[r2SCAN] substitutional N at the O site in amorphous Ga2O3, charge +1, as N bonded to an O, with O bonded to Ga at 1.86 Å, and N bonded to Ga at 1.90 Å, Ga at 2.00 Å, Ga at 2.03 Å (remark: a learned potential made the glass): O–N bond length = 1.485 Å, harmonic frequency of the defect's highest localized mode with the host clamped = 876 cm^-1, Bader charge on that O atom = -0.86 e, Bader charge on that N atom = -0.95 e